## aqueous [Sc(C2O4)2(H2O)3]⁻, pentagonal bipyramidal, singlet, ligand bound by 4 carboxyl O; ligand, in any protonation state: oxalate
ωB97M-V/SMD//B3LYP-D4 with no outer waters results
IAO charge on Sc: 1.40 e
mean intrinsic atomic orbital charge per oxalate ligand: -1.46 e
IAO charge per coordinated H2O (avg.): 0.17 e
IAO partial charge of the most positively charged hydrogen atom: 0.440 e